r2SCAN+rVV10 gives antipolar orthorhombic (Pbca) ZrO2 doped with 18.8 cat.% Gd, charge-compensated by oxygen vacancies on 4.69% of the O sites (fully relaxed, single Zr26Gd6O61 SQS) (remark: not checked against measurements; the polar phase is strongly distorted; a more distorted form of the stress-free polar phase is lower; the antipolar phase is strongly distorted; a more distorted form of the stress-free antipolar phase is lower) a total energy difference with respect to the polar Pca2_1 polymorph of -14.4 meV per formula unit.
HSE06-D3(BJ)//r2SCAN+rVV10 gives the reaction Ga* + 3 F* + 3 Si(CH3)3(OCH3)(g) → Ga vacancy + Ga(OCH3)3(g) + 3 SiF(CH3)3(g) at a top Ga atom (originally bonded to 5 F) on GaF3(01-12) slab at its fivefold-coordinated site (A = 2.01 nm² per surface cell) (remark: r2SCAN+rVV10 missed its lab check on which materials etch) an overall reaction energy per removed atom of 3.48 eV.
HSE06 ΔSCF on r2SCAN geometries predicts that the Pt_Al defect in wurtzite AlN (space group P63mc) (charge -3, atom: Al with 4 N at 1.88 to 1.99 Å and 1 Pt at 2.45 Å, 2.4 Å from the defect) (remark: such values missed their lab check, which had only other elements) has a change in aluminum 2p binding energy from its perfect-crystal value of -1.75 eV.
DFT-r2SCAN predicts that bcc Mo(100) with one adsorbed Mo atom per cell (surface cell area 159 Å²) (remark: the bare face reconstructs in this cell) has an average Mo(ads)–Mo(substrate) bond distance of 2.61 angstrom.
DFT-r2SCAN predicts that Zn/Si co-substituted wurtzite GaN with cation-site fractions of 12.5% Zn and 12.5% Si (zero pressure, one Ga36Zn6Si6N48 SQS, single-domain state) (remark: not checked against measurements) has an elastic stiffness C11 of 353 GPa, an elastic stiffness C12 of 131 GPa, an elastic stiffness C13 of 97 GPa, an elastic stiffness C33 of 388 GPa and an elastic stiffness C44 of 95 GPa.
PBE0-D3(BJ)//ωB97X-D3(BJ) gives gas-phase negative ion formation via e⁻ + WCl5(C2H4) → WCl4(C2H4)⁻ + Cl (remark: not checked against measurements) a thermochemical threshold at 0 K of -0.67 eV.
HSE06 on r2SCAN geometries predicts that an In atom (neighbours O at 2.09, 2.11, 2.17 and 2.19 Å; H at 2.03 Å; nearest metal Ga at 2.90 Å; 1.8 Å from the defect) at an O vacancy holding one H (charge 0; as H on metal; the missing O was bonded to 2 In and 1 Ga; nearest metals In at 1.8 Å, Ga at 1.9 Å, In at 2.4 Å, Ga at 3.2 Å and Ga at 3.3 Å) in amorphous In-Ga oxide (In:Ga = 1:2) (remark: a learned potential made the glass; it may ionize in a larger cell; this form is never the stable one in HSE06) has a l = 0 component of the spin population in the atom's PAW augmentation sphere of 0.023 electrons, a p component of the local spin magnetization in the PAW sphere of 0.025 electrons and a l = 2 spin population in the atom's PAW augmentation sphere of 0.014 electrons.
rev-vdW-DF2 gives CF3C(O)O(a) → CF2C(O)O(a) + F(a) on the Rh(211) facet a carbon-fluorine distance in the activated complex (bond being broken) of 2.72 angstrom, a ν‡ (magnitude of the imaginary frequency, fixed slab) of 89 cm⁻¹, a net QTAIM charge on the adsorbate in the transition state of -1.13 e and a ZPE difference between transition state and initial state of -0.09 eV.
RPBE//r2SCAN+rVV10 predicts that the ligand transfer F* + CCl4 → Cl* + CFCl3, which hands Cl to a top Zn atom (originally bonded to 4 F and 1 O) on fluorinated wurtzite ZnO(10-10), with 11.9 F per nm² (1.34 nm² cell) (remark: not checked against measurements; the product has a lower form; the surface is metastable, as it has a lower form) has a reaction energy from the separated reactants to the separated products of 0.66 eV and a reaction energy of the product desorption step of -0.26 eV.
r2SCAN-D4//ωB97X-D3(BJ) predicts that the gas-phase dissociative ionization e⁻ + SnCl2(OH2) → SnCl(OH2) + Cl⁺ + 2 e⁻ (remark: not checked against measurements) has a thermochemical threshold at 0 K of 17.23 eV.
HSE06+rVV10 on r2SCAN+rVV10 geometries gives free-standing pristine monolayer 1H-MoS2, at 2% biaxial tension an absolute HOMO level on the vacuum scale of -6.33 eV and a lowest unoccupied level relative to vacuum of -4.63 eV.
r2SCAN-D4//ωB97X-D3(BJ) predicts that the gas-phase dissociative electron attachment e⁻ + RhMeCl2 → RhMeCl + Cl⁻ (remark: not checked against measurements; a ground state's spin is unsure) has a thermochemical threshold at 0 K of -0.19 eV.